Simulation summary

orthorhombic ordered Zr0.25Ti0.75C in #65 / r2SCAN / mass per unit volume: 5.385 g/cm3 / ⟨dNN⟩: 2.192 Å / cell parameter a: 6.270 Å / cell parameter along the b axis: 8.862 Å / c lattice constant: 3.140 Å / average nearest-neighbor distance at the 6-coordinate Ti site: 2.202 Å
trigonal MoCdInF6 in #149 / HISS / computed band gap: 4.03 eV
cubic aluminum vanadate in #216, (001) biaxial strain, ε = -1% / r²SCAN-L / computed minimum direct band gap: 3.547 eV
orthorhombic PTaO4 in #38 / r2SCAN (remark: doubtful) / orientationally averaged effective hole mass (harmonic average): 1.710 m_e
rhombohedral AlB3As4 in #160, P = 4 GPa / TPSS / electronic density of states near the Fermi level (within about 0.2 eV): 0.053 states/eV per atom
triclinic KCdSbBr5Cl in #1 / SCAN+rVV10 (remark: doubtful: it includes the strain energy of another functional's geometry) / ΔEf: -1.26 eV/atom
EuGe2-type barium disilicide / LDA / electronic density of states near the Fermi level (within about 0.2 eV): 0.370 states/eV per atom / Fermi-surface average of vF: 5.916 10⁵ m/s
rhombohedral Ga7PAs5Sb in #160 / PET-OMat-S (machine-learned potential) / ΔEf: -0.29 eV/atom
cubic Zr3InC in #221 / PBEsol / V/N: 18.5 Å^3/atom
tetragonal LuMo5 in #123, -0.5% uniaxial deformation along [100] / HSE12+SOC / computed band gap: 0.00 eV
rhombohedral MgTl2S4 in #166, at the lattice parameters of MgTl2Se4 / r²SCAN+D3(BJ) / ⟨dNN⟩: 2.546 Å / first-shell ⟨d⟩ at the S site: 2.627 Å
trigonal TiSi2C3 in #156 / LDA (remark: doubtful: it includes the strain energy of another functional's geometry) / ΔEf: -0.15 eV/atom
orthorhombic Lu2MnCo2 in #71 / MACE-MPA-0 (machine-learned potential) / ΔEf: -0.26 eV/atom
orthorhombic Cu2SiSe3 in #44, P = 2 GPa / optB86b-vdW / electronic density of states near the Fermi level (within about 0.2 eV): 0.104 states/eV per atom
trigonal Ta2V2CN in #156 / PET-OMAD-S (machine-learned potential) / C44: 64.79 GPa / Poisson's ratio (Voigt–Reuss–Hill average): 0.326 / longitudinal sound speed in the polycrystalline material: 5.606 km/s / vt (polycrystal): 2.847 km/s / Debye temperature from elastic constants: 415.6 K
rhombohedral YNaSTe in #160 / PBEsol / lowest Γ-point phonon frequency excluding acoustic modes (imaginary reported as negative): 85.30 cm⁻¹